DFT results

tetragonal AgSbF2Br2 (P4mm)
functional: PBE+D3(BJ)
volume: 21 Å³/atom